First-principles data

With HSE, we obtain for an As_2O≡Ga• centre near the interface of Al2O3 on cation-terminated In0.5Ga0.5As(001) (0.5 Å into the In0.5Ga0.5As from interface 1, the upper cation-terminated (001) face of In0.5Ga0.5As against Al2O3, total charge 0, reaction: Ga• + H2O → Ga-OH + H) (remark: one path at one site in one model; the dangling bond's spin starts on another atom; the released atom ends up bonded, not free; the reactants have a lower arrangement; not checked against measurements) an energy of the initial state relative to the neutral dangling bond alone and H2O in the gas of -0.33 eV.
Calculations on CH3CH2CH2CH adsorbed on the ScSi (010) face terminated by scandium and silicon (c axis shortest, b axis longest) with r2SCAN+rVV10//rev-vdW-DF2 (remark: the same calculation in rev-vdW-DF2 missed its lab check; the program warned about an electronic state) yield a formation energy (against CH4(g) and H2(g)) of 3.20 eV.
With r2SCAN+rVV10, we obtain for the band of the O-H stretch of weakly hydrogen-bonded OH bonded to Si (the higher in wavenumber of 2 such; one mode per cell) at the reacting site before the step O-H* + O-MoCl4* → (O)2MoCl3* + HCl (earlier: MoCl5 binds at O-H and loses Cl as HCl) on amorphous SiO2 with 4.1 OH per nm² (1.5 nm² cell) (remark: not checked against measurements; one small patch, and a learned potential made the glass) an infrared intensity (per cell, field normal to the surface) of 83 km/mol.
Calculations on α-PbO2-type TiO2 with 7 Ge for Ti in 8 formula units (one quasi-random cell, stress-free) with GGA-PBEsol (remark: the same calculation in r2SCAN+rVV10 missed its lab check; these methods wrongly put other TiO2 phases below rutile; the α-PbO2-type cell's phonons weren't tested) yield an energy relative to the rutile phase of 62.9 meV per formula unit.
With HSE, we obtain for S on Si's site in zinc-blende SiGe (F-43m) (an ordered alloy, net spin 1 μB at charge +1 and 0 μB at charge 0) (remark: such values missed their lab check) a relaxation energy (charge +1, from the geometry of charge 0) of 0.03 eV, a Huang Rhys factor (charge +1, from the geometry of charge 0) of 0.95, an effective phonon energy (charge +1, along the +1/0 configuration coordinate) of 27 meV, a relaxation energy (charge 0, from the geometry of charge +1) of 0.03 eV, a Huang Rhys factor (charge 0, from the geometry of charge +1) of 0.93 and an effective phonon energy (charge 0, along the +1/0 configuration coordinate) of 27 meV.
With r2SCAN+rVV10, we obtain for one Pt atom on freestanding single-layer h-BN with an isolated B monovacancy (adatom at its binding site) a Bader charge of Pt of 0.80 e, a Hirshfeld moment of Pt of 0.58 μB, a net spin moment of 1 μB and a shortest Pt-N distance of 1.91 Å.
Calculations on Co interstitial migration in c-boron nitride (path: the lowest for long-range travel, charge 0) with r²SCAN (remark: a rival form or path lies close; not checked against measurements) yield a lowest principal value of the saddle's elastic dipole less the ground state's orientation average (positive if it expands the crystal) of -18.5 eV, a middle principal value of the saddle's elastic dipole less the ground state's orientation average (positive if it expands the crystal) of -5.1 eV and a highest principal value of the saddle's elastic dipole less the ground state's orientation average (positive if it expands the crystal) of 16.5 eV.
Calculations on a Zn atom (neighbours O at 1.98, 1.99 and 2.02 Å; H at 1.93 Å; nearest metal Ga at 2.92 Å; 1.77 Å from the defect) at an O vacancy holding one H (charge 0; as H on metal; the missing O was bonded to 2 Ga and 1 Zn; nearest metals Zn at 1.8 Å, Ga at 1.9 Å, Ga at 2.1 Å, Zn at 3.4 Å and Ga at 3.5 Å) in amorphous gallium zinc oxide with an atomic Ga:Zn ratio of 1:1 with r²SCAN (remark: not checked against measurements; a learned potential made the glass; the isotropic part lacks core polarization; this form is never the stable one in HSE06) yield an isotropic ⁶⁷Zn hyperfine coupling of 64.7 MHz, a principal ⁶⁷Zn hyperfine value (smallest in size) of 59.7 MHz, a principal ⁶⁷Zn hyperfine value (middle in size) of 61.1 MHz and a principal ⁶⁷Zn hyperfine value (largest in size) of 73.5 MHz.